Computed values

Task: estimate the phonons alone in r²SCAN, at 300 K result for ThSbTe (I4/mmm).
Answer: mean free path of electrons at 300 K in r2SCAN 6.8 nm

Q: What does r2SCAN meta-GGA give for cubic Pt₃Al?
A: The width of the hyperbolic range of photon energy is 0.00 eV, the chroma C* is 4, the lightness L* is 83, the redness a* is 1, the yellowness b* is -4 and the least plasma energy over polarisations is 4.75 eV.